Calculated properties

## amorphous SiO2 surface with an OH density of 4.1 nm⁻², Mo(C6H6)2 adsorbed on a full inhibitor layer of (dimethylamino)trimethylsilane (bound by SiMe3(NMe2) + H* → SiC3H9* + C2H7N; 2.8 per nm²), less one molecule per cell,, simulation cell cross-section 1.45 nm²
optB88-vdW//r2SCAN+rVV10 results
remark: not checked against measurements; a structure isn't fully relaxed; one patch of a glass that a learned potential made; the slab has a lower form
molecular ΔE_ads (negative for binding): -0.94 eV